Computed values

α-GaN, B at the Ga position complexed with a N monovacancy, charge +1, C3v symmetry, local vibrational mode: the 4th highest of 5, in a phonon gap | r²SCAN | fractional contribution of the defect's boron atom to the kinetic energy of the mode: 0.27 | fractional contribution to the mode's kinetic energy from the largest contributor of 3 nitrogen atoms 1.53 Å from the defect's boron: 0.19 | kinetic energy distribution (KED) fraction for the 2nd most contributing of 3 N atoms located 1.53 Å from the defect B: 0.18 | mode kinetic energy fraction on N at 1.53 Å from the defect B atom (3rd highest value among 3 such neighbors): 0.17 | angle between the c axis and the displacement of the defect B atom: 3 degrees
zinc-blende InP (F-43m), C at the P position complexed with Si at the In position, charge 0, C3v symmetry, local vibrational mode: the 4th highest of 6 found about its light atoms | r²SCAN (remark: further local modes may be missing; may lie within the host's longitudinal optical band) | fractional contribution of the defect's silicon atom to the kinetic energy of the mode: 0.35 | fraction of the mode's kinetic energy on a P atom 2.37 Å from the defect's Si atom (largest fraction among 3 such atoms): 0.18 | 2nd highest kinetic energy distribution (KED) fraction among the 3 phosphorus atoms 2.37 Å from the defect's silicon: 0.12 | fractional contribution of the defect's carbon atom to the kinetic energy of the mode: 0.08 | 3rd largest fractional contribution to the mode kinetic energy among the 3 P neighbors 2.37 Å away from the Si of the defect: 0.08 | angle between ⟨111⟩ and the displacement of the defect Si atom: 17 degrees